According to HSE06-D3(BJ)//r²SCAN+rVV10 with a ωB97M-V cluster correction, the etch step (*Si)SiF3 + HF(g) → *SiH + SiF4(g) (HF breaking the last Si-Si back bond; once the site has reacted with 2 F2) on (110)-oriented silicon in which every top surface atom carries one F atom (1.25 nm² cell) (remark: not checked against measurements) has an E_ads = E(surface + reactant) − E(surface) − E(reactant) of -0.18 eV.